DFT results

- F + Sc system (two neutral atoms in free space), lowest electronic state found, head-on collision, by centre-of-mass energy: scalar-relativistic ωB97M-V (remark: not checked against measurements) r_min(E = 1 eV) 1.313 angstrom, r_min(E = 3 eV) 1.270 angstrom, r_min(E = 10 eV) 1.163 angstrom, r_min(E = 30 eV) 0.990 angstrom, r_min(E = 100 eV) 0.760 angstrom, r_min(E = 300 eV) 0.573 angstrom
- amorphous In-Zn oxide (In:Zn = 1:3), Zn atom (bonded to 4 O; 3.34 Å from the defect) at an O vacancy (charge 0; the missing O was bonded to 2 In and 2 Zn; nearest metals Zn at 1.5 Å, In at 1.9 Å, In at 2.4 Å, Zn at 2.6 Å and Zn at 3.0 Å): DFT (r2SCAN) (remark: such values missed their lab check; a learned potential made the glass; it may ionize in a larger cell; includes a lasting rearrangement of the glass) zinc-67 quadrupolar coupling C_Q 21.6 MHz, quadrupolar asymmetry parameter ηQ 0.83
- OH-terminated amorphous InGaZnO4 (6.9 OH nm⁻²), surface O atom (bonded to Ga, and to Ta of the adsorbate; 1.0 Å below the adsorbate-free surface's top heavy atom) beside reacted TaCl5 (split into Cl4Ta (on In and O) and Cl (on Ga)), coverage 0.86 per nm²: HSE06 ΔSCF on r2SCAN+rVV10 geometries (remark: its lab check passed, but had no case like this; one small patch, and a learned potential made the glass; the surface is metastable, as it has a lower form; other products may be lower) O 1s core-level binding energy (CLBE, from the surface's pre-adsorption vacuum level, aligned to one measured peak) 535.36 eV, binding energy offset of the oxygen 1s photoemission peak from the substrate's own peak 0.83 eV
- gaseous H2NCH2CH2NH2, name: ethylenediamine: r2SCAN-D4//ωB97X-D3(BJ) AIE 7.65 eV
- *CHCHC(O)CHCCHC + *O → *CCHC(O)CHCCHC + *OH on Ru(0001): harmonic transition-state theory on rev-vdW-DF2 (remark: this method missed its lab check on barriers) log10 of the site-normalized forward rate constant in s⁻¹ at unit coverages, 200 °C -0.9, log10 of the site-normalized forward rate constant in s⁻¹ at unit coverages, 300 °C 1.6, log10 of the site-normalized forward rate constant in s⁻¹ at unit coverages, 400 °C 3.4, lg(k_rev/s⁻¹) at 300 °C, site-normalised, unit coverages 4.5
- the gas-phase dissociative electron attachment e⁻ + tBuF → CH3CFCH3⁻ + CH3, parent molecule: tert-butyl fluoride: CCSD(T)//ωB97X-D3(BJ) (remark: not checked against measurements) thermodynamic threshold (T = 0 K) 3.66 eV
- adsorbate-free Mo(110), N atom (in C2H6N; bonded to 2 C, and to 2 Mo of the surface; one of 2 alike) of reacted Sn(NMe2)4 (split into C4H12N2Sn (on Mo) and 2 × C2H6N (on Mo)), coverage 0.89 per nm²: r2SCAN ΔSCF on r2SCAN+rVV10 geometries (remark: its lab check passed, but had no case like this; other products may be lower) N 1s binding energy (referenced to the Fermi level, calibrated to one measured line) 398.39 eV
- decomposition of MoOCl4* to MoOCl3* + Cl* over silicon-terminated tetragonal MoSi2(112) with preadsorbed molybdenum (19.4 atoms/nm²), 1.24 nm² cell: rev-vdW-DF2 (remark: this method missed its lab check on clean surfaces' barriers; the surface itself rearranges; the layer rearranges into a lower form than its reference; an adsorbed state may be short-lived; it may split as it lands; the saddle has no imaginary mode on a rigid slab; an earlier saddle may be higher) reaction barrier measured from the adsorbed reactant 0.07 eV
- rock-salt YAs (Fm-3m), r2SCAN structure: LAK + Boltzmann transport with a constant mean free path (remark: not checked against measurements) transverse orbital magnetoresistance Δρ/ρ at Bλ = 100 T nm (averaged over three axes) 3.3 %, transverse orbital magnetoresistance Δρ/ρ at Bλ = 1000 T nm (averaged over three axes) 160 %, ordinary (orbital) longitudinal magnetoresistance averaged over three axes at a field–mean-free-path product of 100 T nm 0.27 %, ordinary (orbital) longitudinal magnetoresistance averaged over three axes at a field–mean-free-path product of 1000 T nm 2.0 %
- TiN(111)/t-ZrO2(100)/TiN(111) capacitor (P42/nmc film, Ti-terminated electrodes) under short-circuit boundary conditions, 8 cation planes thick, clamped to the polar phase's lattice, pseudocubic indices, fourfold axis in the plane along the polar phase's long axis, rock-salt TiN strained to fit the film, abrupt single-domain model: HSE06 band edges on the r2SCAN+rVV10 line-up (remark: this method missed its lab check; a band edge is near the Fermi level in r2SCAN+rVV10, so carriers may spill into the film) mean electron SBH of the two contacts 0.71 eV, (Φp,top + Φp,bottom)/2 5.05 eV
- the reaction CH3CNCH3* → CH3NCCH2* + H* on Al-terminated RuAl(100): harmonic transition-state theory on optB88-vdW//rev-vdW-DF2 (remark: the same calculation in rev-vdW-DF2 missed its lab check on barriers) log10 k_fwd (s⁻¹) at 200 °C -0.5, log10 k_fwd (s⁻¹) at 300 °C 1.7, log10 k_fwd (s⁻¹) at 400 °C 3.3, lg(k_rev/s⁻¹) at 300 °C, site-normalised, unit coverages 3.0
- transition state of the gas-phase silylation TiCpCl3 + Si2H6 → Ti(SiH3)CpCl2 + SiH3Cl, singlet path: ωB97X-D3(BJ) forming Si–Cl bond length 2.38 angstrom, Mayer bond order (MBO) of the Si–Cl bond being formed 0.53
- amorphous In-Ga-Zn oxide (In:Ga:Zn = 1:3:6), Ga atom (bonded to 4 O at 1.82 to 1.87 Å), defect-free, quenched sample 1: LAK on r2SCAN geometries (remark: such values missed their lab check; a learned potential made the glass) C_Q(⁷¹Ga) 23.8 MHz
- In-Ga-Zn oxide (amorphous, 1:3:2 metal atomic ratio), Zn atom (bonded to 4 O; 3.87 Å from the defect) at an O vacancy holding one H (charge +1; as H on metal; the missing O was bonded to 2 Ga and 1 Zn; nearest metals Ga at 1.9 Å, Zn at 1.9 Å, Ga at 2.4 Å, Ga at 3.7 Å and Zn at 3.9 Å): DFT (r2SCAN) (remark: such values missed their lab check; a learned potential made the glass) zinc-67 quadrupolar coupling C_Q 25.0 MHz, quadrupolar asymmetry parameter ηQ 0.61
- the aqueous cleavage of the Si-N bond of Si(OH)3-NH2 (a cluster model of silicon nitride) by acid hydrolysis with H3O⁺, 2 further explicit waters, etchant at 1 mol/L, associative path: ωB97M-V/SMD//B3LYP-D4 (remark: this method missed its lab check; the change with temperature is unreliable; ωB97M-V's Si-N barriers are far below those from measured etch rates) activation free energy at 80 °C (largest rise from the reactants or any earlier minimum) 32.0 kJ/mol, log10 of the pseudo-first-order Eyring rate constant per bond in s⁻¹ at 80 °C and 1 mol/L etchant 8.1, activation free energy at 160 °C (largest rise from the reactants or any earlier minimum) 31.8 kJ/mol, log10 of the pseudo-first-order Eyring rate constant per bond in s⁻¹ at 160 °C and 1 mol/L etchant 9.1
- CoAl intermetallic (Pm-3m, No. 221), oxygen trapped by the cobalt vacancy, O next to 1 Co and 4 Al, including the vacancy's formation, O taken from H2O with release of H2, removed Co referred to the pure element: r2SCAN+rVV10 on rescaled r2SCAN geometries (remark: not checked against measurements; run without spin, though r2SCAN would give the crystal moments) solution energy without ZPE correction 1.44 eV, E_sol incl. r2SCAN ZPE 1.21 eV